First-principles data

crystal, space group, system, theory, remark, result
the reaction CH2F2* → CHF2* + H* on Ir(211), -, -, optB88-vdW//rev-vdW-DF2, the same calculation in rev-vdW-DF2 missed its lab check, "intrinsic activation energy of the surface step, from the adsorbed reactant 0.46 eV; apparent activation energy relative to the gas-phase reactant 0.12 eV"
amorphous In-Ga-Zn oxide (In:Ga:Zn = 1:1:4), -, "Zn atom (neighbours O at 1.97, 1.98 and 2.02 Å; H at 1.63 Å; nearest metal Zn at 2.63 Å; 1.63 Å from the defect) at an O vacancy holding two H (charge 0; as two H on metals; the missing O was bonded to 1 In and 3 Zn; nearest metals Zn at 1.9 Å, Zn at 2.1 Å, Zn at 2.3 Å, In at 2.6 Å and Zn at 3.1 Å)", DFT-r2SCAN, not checked against measurements; a learned potential made the glass; with the core hole its sign may differ, initial-state Zn 1s binding energy relative to the average for zinc in the defect-free film 0.66 eV; initial-state Zn 1s core-level shift (CLS) from the same atom's binding energy in the pristine structure 0.44 eV
α-quartz SiO2, P3221, "C on Si's site next to Ge on Si's site, charge 0, atom: C with 4 O at 1.39 to 1.41 Å, part of the defect", r2SCAN ΔSCF, such values missed their lab check, ΔEB(C 1s) relative to C_Si (q = 0) -0.18 eV; initial-state C 1s binding-energy shift with respect to the C_Si defect with charge 0 -0.11 eV; final-state screening term in ΔEB(C 1s) relative to C_Si(q = 0) -0.07 eV
(111) surface of silicon with one F atop every top-layer Si atom, -, "etch step (*Si)SiF3 → *SiF + SiF2(g) (SiF2 leaving; once the site has reacted with 2 F2), 1.15 nm² slab cell", r2SCAN+rVV10, an adsorbed atom starts beneath the surface; the saddle may be that of another motion, ZPE(TS) − ZPE(IS) -0.04 eV
a free-standing (001) film of 6 cation layers cut from tetragonal (P42/nmc) Hf0.5Zr0.5O2, -, "indexed on a 3.6 × 3.6 × 5.2 Å cell, Hf and Zr in alternate planes, with 1 HF taken up on each face per 26 Å² cell", r2SCAN+rVV10, "not checked against measurements; the film left that phase as it relaxed, and what it became depends on the search", "deviation of the cation interplanar spacing d_1,2 from its bulk value (planes indexed from the surface, averaged over the two film surfaces) 1.6 %; deviation of the cation interplanar spacing d_2,3 from its bulk value (planes indexed from the surface, averaged over the two film surfaces) 1.2 %; deviation of the cation interplanar spacing d_3,4 from its bulk value (planes indexed from the surface, averaged over the two film surfaces) 1.5 %"
an isolated pair of neutral Br and Y atoms, -, "lowest electronic state found, relative to the separate atoms", scalar-relativistic PBE0, not checked against measurements, E_int at R = 0.3 Å 8661.0 eV; E_int at R = 0.35 Å 5835.8 eV; E_int at R = 0.4 Å 4040.5 eV; E_int at R = 0.45 Å 2917.0 eV; E_int at R = 0.5 Å 2168.9 eV; E_int at R = 0.6 Å 1158.1 eV
AlMe3 adsorbed on β-Si3N4(0001) with 6.0 F and 6.0 NH per nm², -, "coverage 0.67 per nm², reacted: split into AlC2H6F (with F from the surface, unbound) and CH3 (on Si), 1 Al-C bond opened", rev-vdW-DF2//r2SCAN+rVV10, "not checked against measurements; counts from the monomer, though the vapour can be largely dimers; other products may be lower", "reactive chemisorption energy, gas-phase reference (negative = exothermic) -0.88 eV"
elemental ruthenium (Ru), P63/mmc, substitutional Mo solute on the Ru site at the (0001) deformation fault (I2), PBEsol on r2SCAN geometries, not checked against measurements, "ΔE_seg (site adjacent to the fault plane, nearest position, negative = segregation favored) -0.047 eV"
O-site Cl dopant in amorphous InGaZnO (In/Ga/Zn = 1/2/1), -, site-averaged, DFT-r2SCAN, a learned potential made the glass; not checked against measurements; the sites that gave a value needn't be typical, "reaction energy for filling the oxygen vacancy with ½Cl2 (charge state 0 → +1, Fermi level at the CBM, negative if favorable) -2.37 eV; reaction energy for filling the oxygen vacancy with ½Cl2 (charge state +2 → +1, Fermi level at the CBM, negative if favorable) -2.42 eV"
bond-breaking step that turns adsorbed CH2NH into adsorbed CH2N plus hydrogen adatom on Ni/Si-terminated NiSi(111), -, -, RPBE//rev-vdW-DF2, -, "intrinsic activation energy of the surface step, from the adsorbed reactant 1.51 eV; apparent activation energy relative to the gas-phase reactant -0.19 eV"
gas-phase ligand exchange Cu(Me-amd) + BH3 → CuH + BH2N(C(CH3)(NCH3))(CH3), -, "Me-amd: N,N'-dimethylacetamidinate", r2SCAN-D4//ωB97X-D3(BJ), not checked against measurements, relative enthalpy ΔH of the singlet TS in step 2 of 2 at 298 K (separated reactants as zero) -267.5 kJ mol⁻¹
OH-terminated amorphous Al2O3 (7.2 OH nm⁻²), -, "reaction O-H* + Ru(tmm)(CO)3 → O-Ru(CO)3(tmm·H)* (Ru(tmm)(CO)3 = tricarbonyl(trimethylenemethane)ruthenium) at a full inhibitor layer of bis(dimethylamino)dimethylsilane (bound by SiMe2(NMe2)2 + H* → SiC4H12N* + C2H7N; 1.8 per nm²), less one molecule per cell,, in-plane cell area 1.11 nm²", ωB97M-V//r2SCAN+rVV10, not checked against measurements; one patch of a glass that a learned potential made; the slab has a lower form, "final-state energy with products adsorbed, relative to reactants at infinite separation -0.25 eV"
CH3C on CoAl(110) with mixed Al/Co termination, -, slab cell with a surface area of 0.91 nm², optB88-vdW//rev-vdW-DF2, not checked against measurements, "E_form per adsorbate (mean, 1.1 nm⁻², reference states CH4(g), H2(g)) 1.23 eV; E_form per adsorbate (mean, 2.2 nm⁻², reference states CH4(g), H2(g)) 1.23 eV; E_form per adsorbate (mean, 3.3 nm⁻², reference states CH4(g), H2(g)) 1.23 eV; E_form per adsorbate (mean, 4.4 nm⁻², reference states CH4(g), H2(g)) 1.23 eV"
polar orthorhombic (Pca21) HfO2 with Al on 12.5% of the cation sites and compensating vacancies on 3.12% of the O sites, -, "(001) film at -2% biaxial strain, one quasi-random Hf28Al4O62 cell", DFT-PBEsol, not checked against measurements; a more distorted form of the stress-free polar phase is lower, "one third of the trace of the static dielectric tensor at fixed strain 22.5; static dielectric constant normal to the film at fixed strain 26.1; average ion-clamped dielectric constant ε∞ 4.92; static dielectric tensor component ε11 at fixed strain, with 1 along the long axis a 18.5; clamped static relative permittivity along b 23.0; static k value along the polar c axis at fixed strain 26.1"
wurtzite zinc monoxide, P63mc, "P substitutional on Zn (PZn), charge +3, defect conc. 1E20 cm-3, w/o free-carrier scattering", r2SCAN + T-matrix and Boltzmann transport, this method missed its lab check on dopants that give free carriers, mean phonon-defect scattering rate τ⁻¹ at 1.5 THz from the mass perturbation VM alone 0.23 ns⁻¹; mean phonon-defect scattering rate τ⁻¹ at 2 THz from the mass perturbation VM alone 0.73 ns⁻¹; mean phonon-defect scattering rate τ⁻¹ at 3 THz from the mass perturbation VM alone 7.3 ns⁻¹; mean phonon-defect scattering rate τ⁻¹ at 4 THz from the mass perturbation VM alone 19 ns⁻¹
"TiSi2(001) (Strukturbericht C54, clean surface)", -, "surface Ti atom (bonded to 8 Si, and to 5 C of the adsorbate; 0.5 Å above the adsorbate-free surface's top heavy atom) beside reacted Pt(MeCp)Me3 (split into C3H9Pt (on Si and Ti) and C6H7 (on Ti)), adsorbate coverage of 0.64 per nm²", r2SCAN+rVV10, "the thin slab distorts; the surface is metastable, as it has a lower form; other products may be lower", shortest Ti–Si bond length 2.72 angstrom; longest Ti–Si bond length 2.96 angstrom; shortest Ti–C_ads bond distance 2.40 angstrom; maximum Ti–C bond distance to the adsorbate 2.51 angstrom